First-principles data

4H-carborundum [P6_3mc], point defect Ni_{i}, 4H polytype, neutral charge state, directionally averaged / r2SCAN + T-matrix and Boltzmann transport (remark: this method missed its lab check) / κL at 300 K with 1 × 10¹⁷ defects/cm³ 426 W/m·K / lattice thermal conductivity κL (300 K, 1e18 defects/cm³) 406 W/m·K / lattice thermal conductivity κl (300 K, 1e19 defects/cm³) 332 W/m·K / κL at 300 K with 1 × 10²⁰ defects/cm³ 195 W/m·K